Computed values

- amorphous In-Zn oxide (In:Zn = 5:1), In atom (bonded to 5 O at 2.08 to 2.28 Å) (the higher in coupling of 2 such), defect-free, quenched sample 1: r2SCAN (remark: such values missed their lab check, which had only other elements; a learned potential made the glass) ¹¹⁵In quadrupole coupling C_Q (eQV_zz/h) 224 MHz, EFG asymmetry parameter η 0.51